Simulation summary

compound  space group  method  formation energy per atom [eV per atom]
AgLa5Se8  I-4  HSE06  -2.07